First-principles data

Crystal; Symmetry; System; Functional; Result
trigonal GaAlP2; P3m1; -; DFT (PBEsol); "lowest optical phonon at the zone centre (negative if imaginary) 85.83 cm⁻¹; mean electronic relative permittivity 9.444; long-wavelength refractive index (mean over directions) 3.073"
Hf2SSe3; -; 2D form, in-plane strain: +6%, biaxial; CHGNet 0.3.0 (machine-learned potential); lowest optical phonon at the zone centre (negative if imaginary) 24.61 cm⁻¹
ZnGeI6; -; sheet; PET-OMAD-S (machine-learned potential); lowest optical phonon at the zone centre (negative if imaginary) 35.03 cm⁻¹
tetragonal Mg2SnSiN4; I-4; uniaxially strained by +1.6% along [001]; DFT (PBE); "lowest optical phonon at the zone centre (negative if imaginary) 221.2 cm⁻¹; mean electronic relative permittivity 5.314; long-wavelength refractive index (mean over directions) 2.305; birefringence (extraordinary less ordinary index) 0.095"
hexagonal Co2AgCu; P-6m2; -; PET-OMat-S (machine-learned potential); lowest optical phonon at the zone centre (negative if imaginary) 60.51 cm⁻¹
low quartz (SiO2); -; under biaxial strain of -1% in the (0001) plane; DFT (PBE); lowest optical phonon at the zone centre (negative if imaginary) 120.0 cm⁻¹
trigonal InBN2; P3m1; -; DFT (PBEsol); lowest optical phonon at the zone centre (negative if imaginary) 20.93 cm⁻¹
AuIn2; Fm-3m; -; DFT-LDA; lowest optical phonon at the zone centre (negative if imaginary) 120.6 cm⁻¹
BaCd3S4; Pm-3m; -; DFT (PBE); lowest optical phonon at the zone centre (negative if imaginary) -84.85 cm⁻¹
NaTaSO2; P4/mmm; -; MACE-MPA-0+D3(BJ) (machine-learned potential); lowest optical phonon at the zone centre (negative if imaginary) -93.31 cm⁻¹
ScCr2; P63/mmc; -; PET-OMat-S (machine-learned potential); lowest optical phonon at the zone centre (negative if imaginary) 114.2 cm⁻¹
IrCu3; Cmmm; -; PET-OMat-S (machine-learned potential); lowest optical phonon at the zone centre (negative if imaginary) -72.60 cm⁻¹